## K2PdS2 (space group Immm)
r²SCAN results
ε(0): 9

## Cu₂ZnI₄ (space group P4̄2m)
LDA results
ε(0): 7